With RPA@r²SCAN, we obtain for Zr2MnRh (Cmmm) an energy relative to the P4/mmm order with 33% unlike pairs of 27.17 meV/atom. With MS0, we obtain for Ni2VTiSi4 (P4/mmm, tetragonal) (P4/mmm order with 67% unlike pairs) (remark: doubtful: it includes the strain energy of another functional's geometry) an energy relative to the P4/mmm order with 33% unlike pairs of 12.93 meV/atom. Calculations on Al2CoFe (I4/mmm, tetragonal) with EAM (force field) yield an energy relative to the P4/mmm order with 33% unlike pairs of -6.413 meV/atom.